{"formula": "Na4BaAs2", "sg": "R-3m, no. 166", "xc": "MVS", "calculated electronic band gap [eV]": 1.65}
{"formula": "RbSnGaF6", "sg": "P1", "case": "on the lattice of RbSnAlF6", "xc": "r2SCAN", "remark": "doubtful", "calculated electronic band gap [eV]": 4.98}